DFT results

compound, symmetry, system, theory, remark, ⟨σ∥⟩ (tension positive) [GPa]
As2 P1 Y1 Zn3, #187, "+2.25% biaxial strain in the (11-20) plane, other dimensions held", DFT-LDA, -, 2.951
wurtzite ZnO, P63mc, -2.4% biaxial strain in the (0001) plane, DFT (PBEsol), -, -5.312
YSc4InN6, Amm2, "+2.4% biaxial strain in the (001) plane, other dimensions held", r2SCAN meta-GGA, -, 7.636
Al3 Ir1 Rh2, #12, -3.6% biaxial strain in the (001) plane, DFT (PBEsol), -, -19.03
tetragonal PbTiO3, P4mm, +3% biaxial strain in the (001) plane, DFT (PBEsol), doubtful, 6.064
B1 Lu1 Ru1, #189, "+2% biaxial strain in the (0001) plane, other dimensions held", DFT (PBEsol), -, 7.572
Ag2 Cu4 Ni1, #107, -3% biaxial strain in the (001) plane, DFT (PBEsol), doubtful, -1.726
chalcopyrite ZnSiAs2, I-42d, "-3% biaxial strain in the (100) plane, other dimensions held", DFT (PBEsol), doubtful, -6.149